DFT results

DD-RSH-CAM predicts that a Nᵢ center in ordered AlSb₀.₁₂₅As₀.₈₇₅ [F4̄3m] (ordered alloy) has a shortest N–As separation, defect charge +1 of 1.80 Å, a shortest N–Al separation, defect charge 0 of 1.80 Å, a shortest N–Al separation, defect charge -1 of 1.78 Å, a shortest N–Al separation, defect charge -2 of 1.86 Å and a shortest N–Al separation, defect charge -3 of 1.89 Å.